Calculations on Ba2HfSe4 (space group No. 139) with WC yield a hole eff. mass (directional harmonic avg.) of 0.690 m0.
Calculations on La4SnS3 (space group No. 139) with DFT-HSE06 yield a mean atomic volume of 27.9 A^3/atom.
Calculations on ScY3Ag2 (space group No. 123) with rSCAN yield a mean atomic volume of 25.5 A^3/atom.
Calculations on Bi2In2S5O (space group No. 1) with DFT-PBEsol yield a relative permittivity ε_r (electronic contribution, averaged over directions) of 10.57 and a zero-frequency electronic refractive index (directional average) of 3.251.
With optPBE-vdW, we obtain for TaMnIrAl (space group F-43m) (-0.75% uniaxial strain along [111]) (remark: without LO-TO splitting) a highest-frequency Γ mode without LO–TO splitting of 308 cm⁻¹.
Calculations on In4BAs5 (space group Imm2) with DFT-HSE06 yield a mean atomic volume of 25.0 A^3/atom.
Calculations on LaPdZnGe2 (space group I-4m2) (-1% biaxial strain in the (110) plane) with LDA+SOC yield a density of electronic states g(E) within roughly 0.2 eV on either side of the Fermi level of 0.262 states/eV per atom.
Calculations on ordered Ga0.6Al0.4Bi (space group No. 5) with DFT-r2SCAN yield a calculated density of 6.753 g/cm3, a mean nearest-neighbor separation of 2.751 Å, a lattice parameter along the a axis of 14.22 Å, a cell length b of 6.360 Å, a c of 10.06 Å and an angle between the a and c axes of the conventional cell of 135.0 deg.
With r2SCAN+SOC, we obtain for Zr2WMo (space group P4mm) a mean atomic volume of 19.0 A^3/atom.
With DFT-PBEsol, we obtain for Mn3WV8 (space group P-4m2) an excess enthalpy over a mechanical mixture of Fd-3m WV2 and Fd-3m MnV2 of 29.66 meV per atom, a ν (Hill average) of 0.327, a longitudinal sound speed in the polycrystalline material of 5.956 km s⁻¹, a transverse wave speed c_T in a polycrystalline solid of 3.021 km s⁻¹ and a Debye temperature (elastic) of 428.4 K.
With PET-OMat-S (machine-learned potential), we obtain for Co4Zn (space group No. 87) (at 16 gigapascals) a lowest ω_opt(Γ) (< 0 if imaginary) of 210.4 cm⁻¹.
With DFT-HSE06, we obtain for B5PAs3Sb (space group No. 160) a computed smallest direct gap of 2.335 eV.
With HISS, we obtain for MgScCu4 (space group No. 216) (in the unit cell of MgYCu4) a computed band-gap energy of 0.00 eV.
Calculations on SnSeTe (space group No. 164) (+3% biaxial strain parallel to (0001)) with rVV10 yield a mean atomic volume of 29.7 A^3/atom.
Calculations on Ga4NP2As (space group No. 121) (under +1.8% shear between [110] and [001]) with DD-r2SCANH yield a computed band-gap energy of 1.56 eV.
Calculations on Ca2PbI6 (space group No. 12) with vdW-DF2 yield a formation enthalpy of -1.77 eV atom⁻¹.
With DFT-PBEsol, we obtain for Nb4MoC2N3 (space group P-6m2) a formation enthalpy of -0.91 eV atom⁻¹.
Calculations on SrPdAl3 (space group No. 107) (under +2.25% shear between [001] and [110]) with DFT-r2SCAN yield a density of electronic states g(E) within roughly 0.2 eV on either side of the Fermi level of 0.416 states/eV per atom, a strain-induced change in total energy of 1.364 meV per atom and a shear stress τ of 0.958 GPa.
Calculations on GdScO3 (space group No. 62) (uniaxially strained by -1% along [001]) with BEEF-vdW yield a magnetic moment of 1.40 μ_B/atom.
With DFT-PBEsol, we obtain for Pb2Ge2STe3 (space group No. 160) a mean atomic volume of 27.7 A^3/atom.
With DFT-PBEsol, we obtain for NaIBr2 (space group C2/m) (remark: doubtful) a relative permittivity ε_r (electronic contribution, averaged over directions) of 3.905 and a zero-frequency electronic refractive index (directional average) of 1.976.
With r2SCAN+D3(BJ), we obtain for NbP2 (space group No. 12) (-0.5% biaxial strain parallel to (001)) a mean atomic volume of 15.7 A^3/atom.
With DFT-r2SCAN, we obtain for Ta3In (space group No. 123) (uniaxially strained by +0.8% along [001]) an intrinsic resistivity at 300 K of 28.1 μΩ cm.
Calculations on Ta2Nb (space group I4/mmm) with DFT-HSE06 (remark: doubtful: it includes the strain energy of another functional's geometry) yield a formation enthalpy of 0.00 eV atom⁻¹.
Calculations on ordered GaP0.8Sb0.2 (space group No. 44) with PET-MAD-S 1.6 (machine-learned potential) yield a Debye temperature (elastic) of 371.3 K.
Calculations on Mn3FeNi2Al6 (space group No. 65) with DFT-PBEsol yield a mean atomic volume of 12.1 A^3/atom.
Calculations on InGaS2 (space group P21/m) with DFT-HSE06 yield a computed band-gap energy of 1.55 eV.
Calculations on Ni6SnSb (space group P-6m2) with DFT-HSE06 yield a mean atomic volume of 12.5 A^3/atom.
Calculations on ZnSeF (space group No. 5) (+1.6% biaxial strain parallel to (001)) with DFT-r2SCAN yield a strain-induced change in total energy of 1.926 meV per atom and a direction-averaged in-plane stress σ_ip (positive for tension) of 0.900 GPa.
With r2SCAN+D3(BJ), we obtain for Li2H4O2BrI (space group No. 25) (uniaxially strained by +1% along [001]) a strain-induced change in total energy of 0.145 meV per atom and a uniaxial stress (+ tensile, − compressive) of 0.340 GPa.
Calculations on Mg3Al2O6 (space group No. 160) (in the unit cell of Mg3Ga2O6) with DFT-r2SCAN yield a static relative permittivity of 13.9.
Calculations on RbLiZnF6 (space group P312) (-0.75% uniaxial strain along [0001]) with DFT (LDA) yield a mean atomic volume of 13.7 A^3/atom.